DFT results

Crystal, Space group, Case, Functional, Remark, Result
Rb2AgAuCl5F, "Fmm2, No. 42", -, HSE06 hybrid DFT, -, calculated smallest direct gap 1.917 eV
Au2Bi2O2SSe, "P4mm, No. 99", -, rev-vdW-DF2, doubtful: the gap is so narrow that the bands may be crossed or inverted, calculated smallest direct gap 0.414 eV
C6H4N2O4, P21/c, -, HSE06+D3(BJ), -, calculated smallest direct gap 3.311 eV; median ħω of optical transitions 6.763 eV
Sc4N2Te3, "Pnma, No. 62", +3% uniaxial strain along [100], r2SCAN meta-GGA, -, calculated smallest direct gap 1.239 eV